{"formula": "HfZrS3Te", "sg": "P3m1", "case": "V_S⁰ (site 1 of 3), 24-atom cell, from the pure elements", "xc": "SevenNet-l3i5 (machine-learned potential)", "remark": "doubtful: it includes the strain energy of another functional's geometry", "formation energy [eV]": 3.59}
{"formula": "SnGeO2", "sg": "P4/nmm", "case": "Ge_Sn⁰, 32-atom cell, from the pure elements", "xc": "LDA", "formation energy [eV]": 0.22}
{"formula": "ZnLa2TiO6", "sg": "R-3", "case": "neutral O vacancy, 30-atom cell, from the pure elements", "xc": "MACE-MPA-0 (machine-learned potential)", "formation energy [eV]": 5.27}
{"formula": "Li2GeTeO6", "sg": "R3", "case": "V_Ge⁰, 40-atom cell, from the pure elements", "xc": "r2SCAN", "remark": "doubtful: it includes the strain energy of another functional's geometry", "formation energy [eV]": 11.61}
{"formula": "In3Al3P2Sb4", "sg": "P3m1", "case": "V_P⁰ (site 2 of 2), 36-atom cell, from the pure elements", "xc": "PBEsol", "remark": "doubtful", "formation energy [eV]": 2.38}
{"formula": "Si3H", "case": "V_H⁰ in a sheet, 32-atom cell, Si-rich", "xc": "MACE-MPA-0+D3(BJ) (machine-learned potential)", "formation energy [eV]": 0.90}
{"formula": "half-Heusler titanium nickel stannide", "case": "V_Ti⁰, 24-atom cell, from the pure elements", "xc": "PBEsol", "formation energy [eV]": 3.95}
{"formula": "WMo3S8", "sg": "P-6m2", "case": "W_Mo⁰ (site 1 of 2), 48-atom cell, from the pure elements", "xc": "PBEsol", "remark": "doubtful: it includes the strain energy of another functional's geometry", "formation energy [eV]": 0.12}
{"formula": "CsCl-type cobalt monoaluminide", "case": "V_Co⁰, 32-atom cell, Al-rich", "xc": "PBEsol", "formation energy [eV]": 0.13}
{"formula": "MgCd2ZnS4", "sg": "P3m1", "case": "neutral S vacancy (next to 1 Mg and 3 Zn), 32-atom cell, from the pure elements", "xc": "PBEsol", "formation energy [eV]": 3.88}
{"formula": "hexagonal H2CdO2", "case": "V_Cd⁰, 30-atom cell, from the pure elements", "xc": "r2SCAN+D3(BJ)", "formation energy [eV]": 6.26}
{"formula": "NbWSSe3", "sg": "P3m1", "case": "S_i⁰, 24-atom cell, from the pure elements", "xc": "PBE+D3(BJ)", "formation energy [eV]": 1.92}